First-principles data

Calculations on SiH2Cl2 adsorbed on bare TaC(100) (coverage 0.78 per nm², intact) with r2SCAN+rVV10 (remark: at best metastable, as a reacted form is lower in r2SCAN+rVV10) yield a shortest bond from adsorbate Cl to surface Ta of 2.74 Å, a shortest bond from adsorbate H to surface Ta of 2.13 Å, a shortest bond from adsorbate Si to surface C of 1.80 Å, a largest change in Si-H bond length on adsorption of 0.138 Å and a largest change in Si-Cl bond length on adsorption of 0.131 Å.